First-principles data

[r²SCAN] schreibersite (Fe3P): μ_0M_s = 1.79 T, spin polarization ratio at the Fermi level = -36 % [experimental value: saturation magnetisation = 1.19 T (tetragonal, 293 K)]
[HSE] fluorite-type SrCl2, chlorine diffusion via vacancies, charge state +1: Em (shortest jump, 3.50 Å) = 0.19 eV